DFT results

D023 MgAg₃ in I4/mmm, #139; HSE06 (remark: doubtful: it includes the strain energy of another functional's geometry); energy of formation -0.2 eV per atom
tetragonal Ti₃Ge₂ in P4/mbm, #127; r2SCAN; energy of formation -0.7 eV per atom
rhombohedral Sr₂PdZn in R3m, #160; SevenNet-0 (machine-learned potential); energy of formation -0.5 eV per atom
cubic CoRh₂S₄ in Fd3̄m, #227; SevenNet-0 (machine-learned potential); energy of formation -0.5 eV per atom
orthorhombic PdCu₅Zn₆ in Cmmm, #65; r2SCAN+D3(BJ); energy of formation -0.2 eV per atom
orthorhombic Mn₄BrClI₁₀ in Imm2, #44; rev-vdW-DF2; energy of formation -0.7 eV per atom
trigonal lutetium trihydride; PET-MAD-S 1.6 (machine-learned potential); energy of formation -0.6 eV per atom
monoclinic Ca₂Al₃Se₆ in C2/m, #12; r2SCAN; energy of formation -1.3 eV per atom
Hf6AlAs2 in P-62m; r2SCAN+SOC (remark: doubtful: it includes the strain energy of another functional's geometry); energy of formation -0.7 eV per atom
tetragonal Ba₃CaSr₂Fe₂O₁₂ in P4̄, #81; MS-PBEl (remark: doubtful: it includes the strain energy of another functional's geometry); energy of formation -2.0 eV per atom
V4CoNi4 in I4/mmm; PBEsol; energy of formation -0.1 eV per atom
tetragonal Cu₈Sn in I4/mmm, #139; r2SCAN+D3(BJ); energy of formation 0.0 eV per atom
hexagonal RuAl₆Si₂ in P6̄2m, #189; HSE06 (remark: doubtful: it includes the strain energy of another functional's geometry); energy of formation -0.2 eV per atom
orthorhombic HfZr₂Pt₃Al₃ in Amm2, #38; r2SCAN; energy of formation -1.2 eV per atom
orthorhombic Pb₅S₃SeTe in Imm2, #44; HSE06 (remark: doubtful: it includes the strain energy of another functional's geometry); energy of formation -0.5 eV per atom
YScAl2N4 in R3m; r2SCAN+SOC; energy of formation -1.6 eV per atom
Ca4Ir2Rh2AlGa in C2; PBEsol; energy of formation -0.6 eV per atom
cubic BaCaZnIn in F4̄3m, #216; PBEsol+D3 (remark: doubtful: it includes the strain energy of another functional's geometry); energy of formation -0.3 eV per atom
rhombohedral Cd₄Al₃GaAs₄S₄ in R3m, #160; r2SCAN; energy of formation -0.7 eV per atom
WTiC2 in P31m; MACE-MPA-0 (machine-learned potential); energy of formation 0.0 eV per atom
PtPd3Te8 in C2/m; LDA (remark: doubtful: it includes the strain energy of another functional's geometry); energy of formation -0.4 eV per atom
monoclinic Pd₁₂SnBiAs₂ in P2/m, #10; r2SCAN (remark: doubtful: it includes the strain energy of another functional's geometry); energy of formation -0.3 eV per atom
triclinic CdBiAsO₅ in P1̄, #2; LDA (remark: doubtful: it includes the strain energy of another functional's geometry); energy of formation -1.5 eV per atom
tetragonal V₄FeGe₃ in I4/mcm, #140; r2SCAN+rVV10; energy of formation -0.4 eV per atom